First-principles data

When the gas-phase dissociation NtBu → (CH3)2CN + CH3 (parent molecule: tert-butylnitrene) is calculated with CCSD(T)//ωB97X-D3(BJ) (remark: not checked against measurements), the bond dissociation energy at 0 K is 0.76 eV. When initially clean α-Al<sub>2</sub>O<sub>3</sub>(0001) after 1:2 replacement of oxygen by bromine (2.9 O nm⁻² replaced) (1.37 nm² surface cell) is calculated with r2SCAN+rVV10 (remark: a rebuilt layer, which a real surface needn't reach), the mean Bader charge (added Br bonded to 1 Al) is -0.79 e and the mean Br-Al bond length (added Br bonded to 1 Al) is 2.238 Å. We ran binary-encounter-Bethe (BEB) theory on Hartree-Fock orbitals with an ωB97M-V threshold on gaseous NH2Cl (name: chloroamine) (remark: not checked against measurements) and found that its peak total electron-impact ionization cross section is 5.80 Å² and its electron energy at the peak of the ionization cross section is 76 eV. When substitutional chromium on the indium site in c-indium oxide (charge +1, spin 1, on the In site with 6 O at a mean 2.19 Å, about C2 symmetry, nucleus: In with 6 O at 2.12 to 2.32 Å, 3.82 Å from the atom with the most spin, mean of 2 alike) is calculated with r2SCAN on HSE06 geometries, the quadrupole coupling eQVzz/h of ¹¹⁵In is 202 MHz and the net spin on the atom (in its Voronoi cell) is 0.002 electrons. When an O atom (bonded to 2 In, 1 Ga and 1 Zn at 1.86 to 2.53 Å) in amorphous InGaZnO4 of low density (5.24 g/cm³) (defect-free, quenched sample 3) is calculated with r2SCAN with semicore states (remark: such values missed their lab check; a learned potential made the glass), the quadrupole coupling C_Q of ¹⁷O is -3.69 MHz. We ran HSE06 on a complex of a hydrogen interstitial defect and a hydrogen interstitial defect in monoclinic hafnium oxide (charge -1, spin 1/2, about Ci symmetry, nucleus: O with 4 Hf at 2.10 to 2.26 Å and 1 H at 2.37 Å, 2.37 Å from the atom with the most spin, mean of 2 alike) (remark: this charge is never the stable one) and found that its net p spin on the atom (in its PAW sphere) is 0.013 electrons. We ran r2SCAN-D4//ωB97X-D3(BJ) on gaseous IrHF3 (name: trifluorohydridoiridium) and found that its electronic energy of the quartet relative to the doublet is -0.01 eV. We ran r2SCAN+rVV10 on an m-Hf<sub>0.5</sub>Zr<sub>0.5</sub>O<sub>2</sub> (-101) slab in vacuum (P21/c, 8 cation layers) (35 Å² in-plane cell with alternate Hf and Zr layers, 1 O replaced by 1 × 2 F at each of the two surfaces) (remark: not checked against measurements) and found that its spacing between cation layers 1 and 2 (counted from the surface, mean of both faces) is 1.852 Å, its spacing between cation layers 2 and 3 (counted from the surface, mean of both faces) is 2.050 Å, its spacing between cation layers 3 and 4 (counted from the surface, mean of both faces) is 1.988 Å and its spacing between cation layers 4 and 5 (counted from the surface, mean of both faces) is 1.975 Å.